Computed values

According to harmonic transition-state theory on RPBE//rev-vdW-DF2, the reaction Mo(C2H5)Cl3* + H* → MoCl3* + C2H6* on Mo(110) (remark: a bond is so stretched that an adsorbate may be little more than its pieces; further bonds break past the saddle) has a log10 of the forward rate constant in s⁻¹ (200 °C, per site at unit coverages) of 3.0, a log10 of the forward rate constant in s⁻¹ (300 °C, per site at unit coverages) of 4.9 and a log10 of the forward rate constant in s⁻¹ (400 °C, per site at unit coverages) of 6.2. According to PBE0-D3(BJ), gaseous In(SiMe3)Cl2 has a dipole moment of 6.04 D, a HOMO energy of -7.59 eV, a calculated HOMO-LUMO gap of 5.75 eV, a zero-point energy of 298.0 kJ/mol, a standard entropy at 298 K of 492 J/(mol K) and a harmonic wavenumber of the strongest infrared band of 862 cm-1. At the r2SCAN level, an In atom (with a share of the trapped electrons; neighbours O at 2.22, 2.32 and 2.34 Å; nearest metal Zn at 2.77 Å; 4.44 Å from the defect) at interstitial H (charge -1; as a hydroxyl; nearest metals Ga at 2.4 Å, In at 2.5 Å, Zn at 2.5 Å, In at 2.8 Å and In at 2.8 Å) in a-InGaZnO4 (cooling rate 270 K/ps) (remark: a learned potential made the glass; metals trap two of the electrons, and in HSE06 such forms are almost never as stable as charge +1; includes a lasting rearrangement of the glass) shows a gain of s electrons in the atom's sphere (relative to the same atom without the defect) of 0.21. At the r²SCAN on r²SCAN+rVV10 geometries level, the reaction Si-H + H2O → Si-OH + H2 of one molecule with one Si-H bond in silicon-rich hydrogenated amorphous silicon nitride (SiN:H) with 13% H (modelled as Si52N56H16) (at one 1.49 Å bond picked for a low transition state, with the attacked Si bonded to 1 H, 2 N and 1 Si, and the leaving H to 1 Si) (remark: not checked against measurements; the glass is a bond-switching model) shows an energy of the molecule beside the bond before it reacts (relative to the free gas and the empty glass) of 0.21 eV. At the ωB97M-V//ωB97X-D3(BJ) level, the gas-phase dissociative electron attachment e⁻ + MoCp2F → MoCp2 + F⁻ (remark: not checked against measurements) shows a thermochemical threshold energy at 0 K of 1.15 eV. At the r²SCAN + transition-state theory with r²SCAN vibrations level, the La adatom on Al2La(331) (C15 structure, La termination) (most stable termination, unreconstructed) (remark: this method missed its lab check on pure metals' adatoms; its lowest form is La on Al's site plus Al adatom; a lower path may exist; uses lower magnetic states in which it wasn't relaxed; this ideal face wouldn't be stable in equilibrium) shows a log10 of the defect's own diffusion coefficient in cm²/s at 300 °C (across [-110]) of -15.8, a log10 of the surface mass-transport diffusivity δD in cm³/s at 100 °C (across [-110], stoichiometric crystal) of -35.2, a log10 of the surface mass-transport diffusivity δD in cm³/s at 300 °C (across [-110], stoichiometric crystal) of -26.1 and a log10 of the surface mass-transport diffusivity δD in cm³/s at 400 °C (across [-110], stoichiometric crystal) of -23.5. At the scalar-relativistic r²SCAN level, a single gas-phase pair of neutral Be and Ca atoms (lowest state identified, negative values mean the calcium end is negative) shows a dipole moment (0.3 Å apart) of 0.94 D, a dipole moment (0.35 Å apart) of -4.67 D, a dipole moment (0.4 Å apart) of -4.41 D, a dipole moment (0.45 Å apart) of 0.41 D, a dipole moment (0.5 Å apart) of 0.09 D and a dipole moment (0.6 Å apart) of 3.14 D. At the r²SCAN+rVV10 level, WCl5 adsorbed on TiN(111), with a full layer of O in the places of the next N (coverage 1.08 per nm², reacted: split into WCl4 (unbound) and Cl (on Ti), 1 W-Cl bond opened) (remark: not checked against measurements; an idealized termination; other products may be lower) shows a reactive adsorption energy from the gas (negative if exothermic) of -1.14 eV. According to CCSD(T)//ωB97X-D3(BJ), the electron-induced dipolar dissociation of gaseous RuO(OH)2 into RuO(OH)⁺ and OH⁻ (remark: not checked against measurements; some of this molecule's thresholds have a large triples correction; a ground state's spin is unsure) has a thermochemical threshold energy at 0 K of 9.90 eV. At the r²SCAN on HSE06 geometries level, substitutional O on the C site in 4H-SiC (P63mc) (4H polytype, charge +1, spin 1/2, on the hexagonal site of C, about Cs symmetry, nucleus: C with 4 Si at 1.85 to 1.88 Å, 1.85 Å from the atom with the most spin) shows a net spin on the atom (in its Voronoi cell) of 0.034 electrons. At the CCSD(T) with measured sublimation enthalpies and rev-vdW-DF2's formation energy of the solid level, the reaction 5 Al(C2H5)3(g) + 4 Ti(CH3)Cl3(g) → TiAl(s) + 4 Al(C2H5)2(CH3)(g) + 3 TiCl4(g) + 7/2 C2H4(g) + 7/2 C2H6(g) shows a reaction enthalpy at 298 K of -0.47 eV. At the PBEsol ΔSCF on r²SCAN+rVV10 geometries level, a C atom (bonded to 2 H and 2 C; one of 2 alike) of intact adsorbed tricarbonyl(1,3-cyclohexadiene)ruthenium on hydroxylated (-111) face of monoclinic-phase HfO2 bearing 2.3 terminal and 2.3 bridging OH groups per square nanometer (0.76 nm⁻² coverage) (remark: its lab check passed, but had no case like this) shows a core-level C 1s binding energy (from the vacuum level of the adsorbate-free surface, calibrated to one measured line) of 290.48 eV. At the ωB97M-V//ωB97X-D3(BJ) level, gaseous Te(SiH3) (name: (silyl)tellurium) shows a Te 5p share of the orbital emptied by vertical ionization of 94 %, a H 1s share of the orbital emptied by vertical ionization of 5 % and a root-mean-square radius of the orbital emptied by vertical ionization of 1.7 Å. According to r²SCAN+rVV10, the reaction Si-N + HF → Si-F + H-N of one molecule with one Si-N bond in hydrogenated amorphous silicon carbonitride (SiCN:H) with 21% H (modelled as Si46N32C26H28) (at one 1.81 Å bond picked for a low transition state, with the attacked Si bonded to 2 N and 2 C, and the leaving N to 3 Si at angles of 95° and 130° to the bond, with the molecule beside it, before it reacts) (remark: the glass is a bond-switching model) has a Bader charge of the attacked Si of 2.90 e, a Bader charge of the leaving N of -2.25 e, a Bader charge of the molecule's F of -0.80 e and a Bader charge of the transferred H of 0.67 e. At the ωB97M-V//ωB97X-D3(BJ) level, the gas-phase ion-pair formation e⁻ + GaBr3(C2H4) → GaBr2(C2H4)⁺ + Br⁻ + e⁻ (remark: not checked against measurements) shows a thermochemical threshold energy at 0 K of 7.15 eV. At the CCSD(T)//PBE0-D3(BJ) level, the gas-phase reaction Ru(dmbd)(CO)3 → Ru(CO)3 + dmbd (dmbd: 2,3-dimethylbutadiene) (remark: not checked against measurements) shows a bond dissociation enthalpy at 298 K of 289.2 kJ/mol. According to r²SCAN+rVV10, free-standing defect-free graphene with one Cr adatom, at 6% biaxial tensile strain (adsorption site, 72-atom periodic sheet) has a work function (on the atom's side) of 4.08 eV. According to RPBE on rescaled r²SCAN geometries, a free-standing [100] NW (diameter 1.27 nm) of Al (Fm-3m) (32 atoms per unit cell) (remark: not checked against measurements) has an excess energy over the bulk crystal (0 K) of 0.314 eV/atom and an excess energy per nominal surface area (0 K) of 0.97 J/m². At the r²SCAN-D4//ωB97X-D3(BJ) level, the gas-phase dissociative ionization e⁻ + Hf(NHMe)4 → Hf(NHMe)3 + NHMe⁺ (rearranged) + 2 e⁻ (remark: not checked against measurements) shows a thermochemical threshold energy at 0 K of 10.20 eV. According to r²SCAN on HSE06 geometries, As on Si's site next to F on O's site in alpha-quartz SiO2 (P3221) (charge +1, spin 1/2, about C1 symmetry, nucleus: O with 2 Si at 1.64 Å, 2.59 Å from the atom with the most spin) (remark: this charge is never the stable one) has a net spin on the atom (in its Voronoi cell) of 0.120 electrons. According to HSE06, V_O near the Al2O3/Si(001) interface (in amorphous Al2O3, 5.4 Å from interface 1 (Al2O3 on the top Si(001) surface), site bonded to 4 Al) (remark: one site in one model) has a net spin moment (charge state 0) of 0.00 μB and a shortest distance across the vacancy, Al-Al (charge state 0) of 2.70 Å. According to HSE06 + one-dimensional multiphonon theory, S on O's site in MgO (Fm-3m) (net spin 1 μB at charge +1 and 0 μB at charge 0) (remark: the carrier changes its orbital on the way; from an extrapolated curve; such values missed their lab check badly, and real capture can be far faster) has a direct multiphonon capture cross-section at 300 K (hole capture at charge 0) of 7.9e-15 cm², a direct multiphonon capture cross-section at 150 K (hole capture at charge 0) of 1.1e-14 cm², a direct multiphonon capture cross-section at 450 K (hole capture at charge 0) of 6.2e-15 cm², a direct multiphonon capture coefficient at 300 K (hole capture at charge 0) of 6.1e-08 cm³/s and an activation energy of the capture cross-section near 300 K (hole capture at charge 0) of -0.01 eV. At the harmonic transition-state theory on r²SCAN+rVV10//rev-vdW-DF2 level, the surface reaction CH3C(CH2)CH3_ads → CH3C(CH)CH3_ads + H_ads on CoAl(110), Al/Co termination (remark: the same calculation in rev-vdW-DF2 missed its lab check on barriers; the slab's lower magnetic state isn't used) shows a log10 of the forward rate constant in s⁻¹ (200 °C) of 10.7, a log10 of the forward rate constant in s⁻¹ (300 °C) of 11.2, a log10 of the forward rate constant in s⁻¹ (400 °C) of 11.6, a log10 of the backward rate constant in s⁻¹ (300 °C, per site at unit coverages) of 8.2 and a log10 of the reaction probability per collision from the gas (300 °C) of 0.0. At the r²SCAN-D4//PBE0-D3(BJ) level, the gas-phase reaction Mo(NtBu)2Br2 → Mo(NtBu)2Br + Br shows a bond dissociation enthalpy at 298 K of 361.7 kJ/mol.